DFT results

Crystal, Symmetry, Method, Remark, Highest zone-center phonon [cm⁻¹]
LiCuAl2, No. 225, PET-OMAD-S (machine-learned potential), without LO-TO splitting, 418